DFT results

Ba2YInTe5 [Cmc21] by strained cells' levels (r²SCAN, without spin-orbit coupling) -> valence-band deformation potential 1.2 eV
Na₂ZnPtO₄ [P2/m] by strained cells' levels (r²SCAN, without spin-orbit coupling) -> valence-band deformation potential 1.5 eV
Sr₄ZrN₄ [P-1] by strained cells' levels (r²SCAN, without spin-orbit coupling) -> valence-band deformation potential 2.8 eV
alpha-bismuth orthoniobate by strained cells' levels (r²SCAN, without spin-orbit coupling) -> valence-band deformation potential 0.8 eV
Cu₂ZnSnS₄ (copper zinc tin sulfide) [Pmn2₁], temperature: 600, bands: hse06, carriers: holes, doping: 19 by strained cells' levels (r²SCAN, without spin-orbit coupling) -> valence-band deformation potential 1.9 eV
TiGe₂O₆ [C2/c] by strained cells' levels (r²SCAN, without spin-orbit coupling) -> valence-band deformation potential 0.8 eV
Th₂Se₅ [Pbcn] by strained cells' levels (r²SCAN, without spin-orbit coupling) -> valence-band deformation potential 5.5 eV
α-lanthanum(III) sulfide by strained cells' levels (r²SCAN, without spin-orbit coupling) -> valence-band deformation potential 1.4 eV